When PrRe₂Os₂B₄ in P4̄ is calculated with GGA-PBE (remark: 4f moments left out), the net magnetic moment is 0.00 μB/atom.
When LiTlS₂ in I4̄2d is calculated with r²SCANh, the theoretical least direct gap is 2.18 eV, the theoretical band gap with spin-orbit coupling is 2.18 eV, the density is 4.85 g/cm³ and the energy above competing phases is -32 meV/atom.
We ran r²SCAN on LiFe₂Pd₆Ge₄ in P6/mmm and found that its formation energy is -0.15 eV/atom.
We ran a test of r²SCAN+U's magnetic order (no splitting calculated) on CoO₂ (cobalt dioxide) in Pnnm and found that its mean altermagnetic splitting in HSE06 is 0.000 eV.
We ran r²SCAN on GaSi3P in Cc and found that its formation energy is -0.11 eV/atom.
When scheelite-type europium orthoniobate is calculated with r²SCAN, the volume is 12.9 Å³/atom.
When orthorhombic bismuth manganite is calculated with HSE, the volume is 12.2 Å³/atom.
When defect zinc blende carbon nitride is calculated with r²SCAN, the volume is 5.8 Å³/atom.
When Cs₂Co₂O₅ in R3̄m is calculated with HSE, the volume is 19.5 Å³/atom.
We ran r²SCAN on RbLi₂F₃ in Cmc2₁ and found that its density is 3.31 g/cm³, its energy above competing phases is 9 meV/atom and its cohesive energy is 4.15 eV/atom.
When Tl2MnO3 in P21/m is calculated with r²SCAN+U, the density is 7.15 g/cm³ and the energy above competing phases is 22 meV/atom.
We ran r²SCAN on KMgBr₃ in Pnma and found that its net magnetic moment is 0.00 μB/atom.
Experimentally, MnO(OH) (monoclinic, P21/c) has a formation enthalpy of -577 kJ/mol (298 K). We ran r²SCAN+U on alpha-manganese oxyhydroxide and found that its formation energy is -1.69 eV/atom.
When PbBi₂Se₄ in R3̄m is calculated with r²SCAN, the net magnetic moment is 0.00 μB/atom.
We ran r²SCAN on Lu₃RuAl₅ in P6̄2m and found that its theoretical band gap is 0.00 eV.
We ran r²SCAN+rVV10 on CaPt₅ in P6/mmm and found that its formation energy is -0.55 eV/atom.